Simulation summary

Within r2SCAN meta-GGA, tetragonal InCu2BS4 (I-4) (600 K) is found to have a lattice thermal conductivity along the a axis of 2.0 W/m·K, a lattice thermal conductivity κl in the b direction of 2.0 W/m·K and a lattice thermal conductivity along [001] of 2.0 W/m·K. Within r2SCAN+SOC, electron carriers in arsenopyrite-type rhodium diantimonide (remark: The undoped crystal's own electrons and holes change the coefficient by 10 μV/K or more up to 10¹⁹ per cm³ at 300 K, up to 10²⁰ at 600 K and up to 10²⁰ at 900 K, and the second set's often at heavier doping and lower temperature too. Those values hang on the gap, and on giving electrons and holes the same relaxation time. HSE06 gives these bands a gap of 0.14 eV) is found to have a maximum PF/τ at room temperature with a Seebeck coefficient of at least 100 μV/K in magnitude of 29 ×10¹⁰ W/(m K² s).